Calculated properties

missing O atom near the interface of a SiO2 film on Si(110), a-SiO2 side, 3.5 Å from interface 1, site with 2 Si nearest neighbors by TASK (remark: one site in one model; one charge is only metastable; the same calculation in HSE06 missed its lab check) → transition level above valence band of Si (+1/0) -2.11 eV